Calculated properties

Calculations on an AgInHfS3(010) slab (space group Cmcm, No. 63) (15.0 Å thick film) with PBEsol yield an EA of 4.5 eV. Calculations on RbCuF3 (rubidium copper trifluoride) (space group P4/mbm, No. 127) with r2SCAN yield an electronic DOS in a window of about ±0.4 eV centered on the Fermi energy of 0.289 states/eV per atom.